ordered Ge₀.₅Si₀.₅SSe (P1), P1 ordered phase, 67% dissimilar pairs / r²SCAN / energy relative to the C2 order with 67% unlike pairs 0.299 meV/atom
AlBi₃Sc₂ (P6̄m2) / SevenNet-l3i5 (machine-learned potential) / elastic constant C11 56.18 GPa / elastic constant C12 37.14 GPa / elastic constant C13 43.22 GPa / elastic constant C33 59.04 GPa / elastic constant C44 -7.09 GPa